HSE06@PBE predicts that Al₂BaHfO₆ (P4/mmm, tetragonal) (at 7.5 GPa) has a calculated band gap of 3.9 eV.